DFT results

The reaction Ru(EtCp)2 → C14H17Ru* + H* (by C-H scission; Ru(EtCp)2 = bis(ethylcyclopentadienyl)ruthenium) at a full inhibitor layer of trimethylamine (bound by NMe3 → C3H8N* + ½ H2; 3.2 per nm²) on bare Ru(0001) (1.57 nm² cell) was studied in r2SCAN+rVV10 (remark: an unconfirmed saddle), where its transition-state Bader charge of the reacting Ru atom equals 0.07 e, its transition-state Bader charge of the reacting C atom equals -0.15 e and its transition-state Bader charge of the reacting H atom equals -0.04 e.